Simulation summary

BaLaGaSe4 (space group P21/m) by r2SCAN+rVV10 shifted to the HSE06 gap -> calculated blueshift of the absorption onset from the bandgap 0.99 eV, direct absorption onset at α = 10 μm⁻¹ 3.42 eV, direct optical absorption coefficient α at λ = 589 nm 0.00 per μm, photovoltaic efficiency limit of a 0.5 μm film from direct optical transitions 4.2 %
ordered Ba₁.₅Sr₀.₅Zn (space group P4mm, tetragonal) by r2SCAN+rVV10 -> Ba 5d partial density of states at the Fermi level per eV per Ba atom 0.97, Sr 4d partial density of states at the Fermi level per eV per Sr atom 0.82, Zn 3d partial density of states at the Fermi level per eV per Zn atom 0.008
Li₂PuAlH₈ (space group P-1, triclinic) by r²SCAN -> E_f -0.34 eV atom⁻¹
TaV₅Mo₂ (space group I4/mmm, tetragonal) by r²SCAN -> 5d orbital population per Ta atom (occupied states) 4.2, tantalum 5d band centre (filled states only, Fermi level at zero) -1.95 eV, 3d orbital population per V atom (occupied states) 3.9, vanadium 3d band centre (filled states only, Fermi level at zero) -1.49 eV, 4d orbital population per Mo atom (occupied states) 5.4, molybdenum 4d band centre (filled states only, Fermi level at zero) -2.11 eV